r²SCAN+D3(BJ)-ATM+SOC predicts that LuPo6Rb3Sc2 [C2/m, No. 12] has an energy of mixing from RbScPo2 and RbLuPo2 in the R-3m structure of 1.567 meV/atom.